Calculated properties

According to r²SCAN, Sc8As3PS3 in R-3m (remark: metallic, and in good metals electrons carry most of the heat) has a B/G of 1.47, a longitudinal elastic wave velocity (vl) of 6.51 km/s, a sound velocity vT (shear mode) of 3.88 km/s, a Debye velocity of 4.30 km/s, a Debye characteristic temperature of 472 K and an amorphous limit of the lattice thermal conductivity of 1.1 W/m-K.

According to r²SCAN, La2Zn7Sn in P-4m2 (remark: metallic, and in good metals electrons carry most of the heat) has a B/G of 1.81, a longitudinal elastic wave velocity (vl) of 4.29 km/s, a sound velocity vT (shear mode) of 2.42 km/s, a Debye velocity of 2.69 km/s, a Debye characteristic temperature of 295 K and an amorphous limit of the lattice thermal conductivity of 0.69 W/m-K.